First-principles data

1. L10 CoNi, (110) slab, 10.3 Å slab: MEAM (force field) surface energy σ 2.0 J/m2
2. hexagonal Laves phase TaV<sub>2</sub>, (10-10) slab, 13.1 Å slab: BEEF-vdW (remark: doubtful: it includes the strain energy of another functional's geometry) surface energy σ 2.9 J/m2
3. WMo10 (space group C2/m), (100) surface, 14.3 Å film: MACE-MPA-0 (machine-learned potential) surface energy σ 3.0 J/m2
4. BeZn2Te3 (space group Imm2), (100) surface, 8.4 Å film: SevenNet-0 (machine-learned potential) surface energy σ 0.2 J/m2
5. Ge<sub>3</sub>Se<sub>4</sub> (space group C2/m, No. 12), (110) slab, 3.6 Å slab: GGA-PBEsol surface energy σ 0.3 J/m2
6. YRu<sub>2</sub>CP (space group Cmcm, No. 63), (100) slab, 7.5 Å slab: HSE03 (remark: doubtful: it includes the strain energy of another functional's geometry) surface energy σ 2.2 J/m2
7. Sc<sub>2</sub>ZrO (space group P6<sub>3</sub>/mmc, No. 194), (11-20) slab, 6.3 Å slab: HISS (remark: doubtful: it includes the strain energy of another functional's geometry) surface energy σ 1.4 J/m2
8. OsBiSe (space group P2<sub>1</sub>/c, No. 14), (010) slab, 12.8 Å slab: optPBE-vdW (remark: doubtful: it includes the strain energy of another functional's geometry) surface energy σ 1.0 J/m2